Computed values

| Compound | Space group | Method | Largest d_33 over all crystal orientations [pC/N] | Maximum longitudinal piezoelectric stress coefficient [C/m²] | Largest thin-film transverse piezoelectric coefficient e31,f [C/m²] | Hydrostatic charge constant (d_h) [pC/N] | Maximum shear piezoelectric coefficient [pC/N] |
|---|---|---|---|---|---|---|---|
| AlCrO2(OH)2 | Pm | r2SCAN+U | 3.9 | 1.39 | 0.72 | 4.2 | 4.1 |
| Ca4Al3CrSiBO14 | P1 | r2SCAN+U | 8.2 | 0.71 | 0.70 | 2.7 | 16.0 |